First-principles data

α-PdCl2, (110) surface, reaction Pd(NH3)* + 2 Cl* → Pd vacancy + PdCl2(NH3)(g) at a top Pd atom (originally bonded to 4 Cl), simulation cell with a 1.55 nm² cross-section parallel to the surface by r2SCAN+rVV10 (remark: not checked against measurements) => desorption energy of the etch product 4.06 eV